DFT results

zincblende aluminum phosphide, uniaxially strained by -4.5% along [110] by PBEsol -> volume 20.0 Å³ per atom